Na3BiO4 (space group #15) | DFT (PBE) | energy relative to competing phases: 9 meV atom⁻¹ | E_coh per atom: 3.64 eV/atom
Li3RhGe (space group #160) | r²SCAN+rVV10 | energy relative to competing phases: 30 meV atom⁻¹ | DOS(EF): 0.33 per eV per atom
NiSeS (space group P2/m) | DFT (r2SCAN) | energy relative to competing phases: 43 meV atom⁻¹
FeTe (iron monotelluride) (space group #131) | DFT (r2SCAN) | energy relative to competing phases: 479 meV atom⁻¹ | DOS(EF): 0.30 per eV per atom